Simulation summary

formula  space group  system  theory  average isomer shift relative to Ir metal [mm/s]
Ba1 Ir2 O6  R3, rhombohedral  iridium-193 Mössbauer spectra  r2SCAN  -0.06